DFT results

SCAN run on Pd8Rh (I4/mmm), ε_biax = +2.25% in the (001) plane, all other strains zero finished: density of states within about 0.2 eV of the Fermi level = 2.192 states/eV per atom
PBEsol run on HfPo (P63/mmc) finished: density of states within about 0.2 eV of the Fermi level = 0.474 states/eV per atom, mean Fermi velocity = 2.386 10⁵ m/s, shear modulus (Hill average) = 57.67 GPa, Young's modulus (Hill average) = 142.2 GPa, elastic constant C11 = 147.7 GPa, elastic constant C12 = 44.01 GPa
PBEsol run on CrRb2Cl2Br2 (I4/mmm) finished: density of states within about 0.2 eV of the Fermi level = 0.143 states/eV per atom, spin polarisation near the Fermi level = 100 %, largest spin moment on one atom = 3.635 μB
HSE06 run on Cr3Si-type PtMo3 (remark: doubtful) finished: density of states within about 0.2 eV of the Fermi level = 0.684 states/eV per atom
PBEsol run on SnAg4 (R-3m) finished: density of states within about 0.2 eV of the Fermi level = 0.271 states/eV per atom
r²SCAN run on AlRu4Ti5 (P4/mmm) finished: density of states within about 0.2 eV of the Fermi level = 0.495 states/eV per atom, shear modulus (Hill average) = 100.5 GPa, Young's modulus (Hill average) = 257.6 GPa, elastic constant C11 = 380.8 GPa, elastic constant C12 = 104.8 GPa, elastic constant C13 = 138.1 GPa
WC run on Ti3AsO2 (P-3m1), using the Ti3PO2 cell parameters finished: density of states within about 0.2 eV of the Fermi level = 0.778 states/eV per atom
LDA run on CuPtRhTi (Pmmm), at a pressure of 6 GPa finished: density of states within about 0.2 eV of the Fermi level = 0.201 states/eV per atom, mean Fermi velocity = 4.281 10⁵ m/s
PBEsol run on SnSi8C (R3m) finished: density of states within about 0.2 eV of the Fermi level = 0.108 states/eV per atom, shear modulus (Hill average) = 43.44 GPa, Young's modulus (Hill average) = 112.0 GPa, elastic constant C11 = 132.9 GPa, elastic constant C12 = 60.94 GPa, elastic constant C13 = 53.27 GPa
HSE06 run on Sn4CuAuPd4 (Pm), +3.6% axial strain along [010] at fixed cross-section finished: density of states within about 0.2 eV of the Fermi level = 0.273 states/eV per atom, energy relative to the unstrained cell = 11.75 meV/atom, uniaxial stress, positive in tension = 5.302 GPa
vdW-DF-cx run on CoNiAl2 (Pmma) finished: density of states within about 0.2 eV of the Fermi level = 0.559 states/eV per atom
WC run on ZrAu3 (Pmmn) finished: density of states within about 0.2 eV of the Fermi level = 0.504 states/eV per atom
AM05 run on Cu2CdGeSe2Te2 (Fmm2) finished: density of states within about 0.2 eV of the Fermi level = 0.069 states/eV per atom
BEEF-vdW run on VFe2Pd6 (Fmmm), -3% uniaxial strain along [001] (remark: doubtful) finished: density of states within about 0.2 eV of the Fermi level = 0.788 states/eV per atom, spin polarisation near the Fermi level = -49.18 %, largest spin moment on one atom = 2.858 μB
r2SCAN+rVV10 run on Ta5WTi4 (P4/mmm), at 3 GPa finished: density of states within about 0.2 eV of the Fermi level = 1.664 states/eV per atom
HSE06 run on Nb3C4 (Immm) finished: density of states within about 0.2 eV of the Fermi level = 0.362 states/eV per atom, shear modulus (Hill average) = 132.5 GPa, Young's modulus (Hill average) = 343.8 GPa, Poisson's ratio (Hill average) = 0.297, longitudinal speed of sound in a polycrystal = 7.789 km/s, transverse speed of sound in a polycrystal = 4.182 km/s